Calculated properties

At the r2SCAN level, K3CaIrO6 (R-3c) shows a magnetization M of 0.18 μB per atom. At the r2SCAN level, SrAg8Ga4 (I4/mmm) shows a density of states at the Fermi level of 0.26 per eV per atom. According to r²SCAN+rVV10, monoclinic C5H6N4O3 (P2_1/c, No. 14) has a conduction-band effective mass of 4.70 m₀. At the r²SCAN+U level, monoclinic CoYB5O10 (P2_1/c, No. 14) shows a theoretical VBM–CBM gap of 3.93 eV. According to r2SCAN, tetragonal Mn3V2Ta (P4/mmm, No. 123) has a theoretical band gap with SOC of 0.00 eV. According to r²SCAN+rVV10, orthorhombic TeO2 (Pnma, No. 62) has a hydrostatic pressure coefficient of the energy gap of -15.3 meV/GPa, a theoretical bandgap volume deformation potential α_V of 0.54 eV, a theoretical direct-gap volume deformation potential a_V of 0.26 eV and a bulk modulus of 35.1 GPa. Measurements on TeO2 (tetragonal, P41212) find a bulk modulus of 43.73 GPa (298 K, adiabatic, Hill average from single-crystal constants, ultrasonic pulse). According to r2SCAN, rhombohedral Al3Ga2Ag6 (R-3m, No. 166) has a cell volume per atom of 16.7 Å3/atom. According to r²SCAN+rVV10, P4S6 (P21/m) has a m_e* at 16° from the (100) plane normal of 0.73 m₀, a conduction-band effective mass at 16° from the c axis of 1.1 m₀ and an effective electron mass in the b direction of 1.5 m₀. According to r2SCAN, tetragonal Rh12Zr3Sc (P4/mmm, No. 123) has an absorptive part of the interband relative permittivity at 3 eV of 20 and an absorptive part of the interband relative permittivity at 5 eV of 10. According to r2SCAN, cubic CaSi2 (P4_332, No. 212) has an absorptive part of the interband relative permittivity at 3 eV of 26 and an absorptive part of the interband relative permittivity at 5 eV of 9.8. According to r2SCAN, cubic NbPdBa2O6 (Fm-3m, No. 225) has a C11 of 159 GPa, a C12 of 155 GPa and a C44 of 79.2 GPa. At the r2SCAN level, tetragonal Ga5W2 (P4/mbm, No. 127) shows a ħω_p (intraband, unscreened) of 3.34 eV, a lowest bare plasma energy over all polarisations of 3.09 eV, an energy of the lowest plasmon mode of 18.38 eV, a solar absorptance of an opaque sample of 43 %, a T_vis of a 10 nm film of 23 % and a width of the energy range where the principal components of Re ε differ in sign of 0.00 eV.